Computed values

crystal  space group  theory  result  observed
LiCrS2  P-3m1, trigonal  DFT (PBE)  density 3.27 g/cm³; energy above competing phases -59 meV/atom; cohesive energy 3.99 eV/atom  density 3.26 g/cm³ (ordered NiAs type, X-ray density, X-ray diffraction)
LuFe2HfO6  P21, monoclinic  r²SCAN+U  density 8.27 g/cm³; energy above competing phases 57 meV/atom  -